Calculated properties

DFT (r2SCAN) predicts that Mg3IrO6 (space group R-3) (remark: without scattering by spins) has a κ_lat along the a axis at 300 K from the phonon Boltzmann equation in r2SCAN of 5.58 W m⁻¹ K⁻¹, a lattice thermal cond. κ_latt ∥ b (T = 300 K, r2SCAN, Boltzmann eq.) of 5.58 W m⁻¹ K⁻¹, a c-axis κ_lat at 300 K from first-principles Boltzmann transport (r²SCAN) of 5.12 W m⁻¹ K⁻¹, a directionally averaged lattice thermal conductivity κl at 300 K for a monoisotopic composition (Peierls–Boltzmann equation, r2SCAN) of 5.44 W m⁻¹ K⁻¹ and a lattice contribution to the thermal conductivity at 300 K, maximized over direction (Boltzmann equation, r2SCAN functional) of 5.58 W m⁻¹ K⁻¹.

r2SCAN+rVV10 gives Ba2Zn2Sb3 (space group C2/m) an atomic volume of 31 Å3/atom.

r2SCAN+rVV10 gives the V5Ru2Os (102) surface (space group I4/mmm) a surface formation energy of 3.6 J m-2.

G0W0 with spin-orbit coupling gives V2MoO8 (space group Cmm2) a computed E_gap of 2.2 eV.